First-principles data

We ran r²SCAN on the (111) surface of Ti2ON2 (P1) and found that its surface energy γ is 1.23 J/m2.
When the (0001) surface of ScBe4Te6 (P-3m1) is calculated with r²SCAN, the surface energy γ is 0.25 J/m2.
We ran r²SCAN on the (20-21) surface of Sr3Ga3Ge2TaO14 (P321) and found that its surface energy γ is 1.23 J/m2.
We ran r²SCAN on the (01-2) surface of InPb5Cs6Br18 (P-1) and found that its surface energy γ is 0.15 J/m2.
When the (101) surface of BiRu4Ti2Sc (I4/mmm) is calculated with GGA-PBEsol, the surface energy γ is 1.93 J/m2.
When the (10-13) surface of GeSi3C4 (P63mc) is calculated with r2SCAN+rVV10 (remark: may be polar), the surface energy γ is 3.50 J/m2.
We ran r²SCAN on the (001) surface of Hf15Sc13Nd2N30 (C2/m) and found that its surface energy γ is 2.31 J/m2.
We ran r²SCAN on the (061) surface of CuBe2P2N5 (C2221) (remark: may be polar) and found that its surface energy γ is 1.83 J/m2.
We ran r2SCAN+U on the (102) surface of MnLa2BaO5 (I4/mcm) and found that its surface energy γ is 0.96 J/m2.
We ran r2SCAN+rVV10 on the (20-3) surface of GaV8C4 (C2/m) and found that its surface energy γ is 2.71 J/m2.
We ran r²SCAN on the (10-10) surface of FeMn2N3 (P-3m1) and found that its surface energy γ is 1.07 J/m2.
When the (311) surface of NiMgTb4 (F-43m) (NSP calculation) is calculated with r²SCAN, the surface energy γ is 1.13 J/m2.
We ran r²SCAN on the (211) surface of ZnNa2Se2 (Ibam) and found that its surface energy γ is 0.35 J/m2.
We ran r²SCAN on the (0001) surface of Nb6Zr13C18O2 (R-3m) and found that its surface energy γ is 0.15 J/m2.
We ran r²SCAN on the (110) surface of ErRh3Ge2 (Imma) (remark: perhaps lowered by a distortion) and found that its surface energy γ is 1.78 J/m2.
We ran r²SCAN on the (40-1) surface of InSc2Au2AgO6 (C2/m) and found that its surface energy γ is 0.88 J/m2.
When the (111) surface of WVNaRb4O4F8 (P21/m) is calculated with r2SCAN+rVV10, the surface energy γ is 0.41 J/m2.
When the (011) surface of Fe4MnSi3 (Amm2) is calculated with r²SCAN, the surface energy γ is 2.06 J/m2.
We ran r2SCAN+rVV10 on the (100) surface of NaTl4In5Se10 (I4/mcm) and found that its surface energy γ is 0.33 J/m2.
When the (112) surface of Th6Ni4MgN11 (Immm) is calculated with r2SCAN+rVV10, the surface energy γ is 1.68 J/m2.
We ran r²SCAN on the (10-10) surface of AlMoSi (P3212) and found that its surface energy γ is 2.23 J/m2.
We ran r²SCAN on the (211) surface of Au2Ta (I4/mmm) and found that its surface energy γ is 1.35 J/m2.
We ran r2SCAN+rVV10 on the (100) surface of ZnIn2GeP4 (I-42m) and found that its surface energy γ is 1.02 J/m2.
When the (11-20) surface of YAgCdF6 (P-6) is calculated with r²SCAN, the surface energy γ is 0.62 J/m2.
When the (001) surface of W2MoAu2Si5 (Pmmn) is calculated with r²SCAN, the surface energy γ is 1.09 J/m2.
When the (110) surface of Lu7TlGe4O20 (P1) is calculated with r²SCAN, the surface energy γ is 1.09 J/m2.
When the (20-1) surface of Ag6As4O13F (Cm) is calculated with r²SCAN (remark: perhaps lowered by a distortion), the surface energy γ is 0.32 J/m2.
When the (12-32) surface of Ca6N2Te3 (R-3c) is calculated with r2SCAN+rVV10, the surface energy γ is 0.85 J/m2.
We ran r2SCAN+rVV10 on the (110) surface of Sc2AuAgO4 (Pbcm) and found that its surface energy γ is 1.25 J/m2.
We ran r²SCAN on the (0001) surface of SnTa2Zr2C3Sb (P3m1) and found that its surface energy γ is 0.11 J/m2.
We ran GGA-PBEsol on the (100) surface of La3CTe (Pnma) and found that its surface energy γ is 0.70 J/m2.
When the (02-21) surface of Th6BeSr6F30 (R-3) is calculated with r2SCAN+rVV10, the surface energy γ is 0.69 J/m2.